First-principles data

r2SCAN+rVV10 predicts that a single Ru adatom on single-layer WSe2 with its in-plane lattice constant expanded by 3% in both directions has a distance to the nearest Se atom (at the easiest hop's saddle) of 2.36 Å, a height above the clean surface's outermost atom (at the easiest hop's saddle) of 1.31 Å, a Bader charge (at the easiest hop's saddle) of 0.30 e and a magnitude of its Hirshfeld spin moment (at the easiest hop's saddle) of 1.76 μB.